LaAg$_{2}$ (Fd-3m), neutral antisite Ag on the La sublattice (AgLa), periodic cell with 24 atoms by DFT-PBEsol → average nearest-neighbor outward relaxation at the defect site -0.044 Å, maximum host-atom displacement 0.270 Å
Ta$_{2}$Sn$_{2}$Se$_{7}$S, 2D sheet by DFT-PBE (remark: doubtful: it includes the strain energy of another functional's geometry) → ΔE$_{mix}$ vs. isostructural 2D TaSnS$_{4}$ and 2D TaSnSe$_{4}$ -4.628 meV per atom
Pt2Ga3, (0001) film, about 10 Å thick by RPBE → DOS near E$_{F}$ (about ±0.2 eV) 0.186 states/eV per atom
HZO(001) surface (P2$_{1}$/c), 10.8-Å-thick slab by PBE0@PBE → CBM depth below vacuum 2.04 eV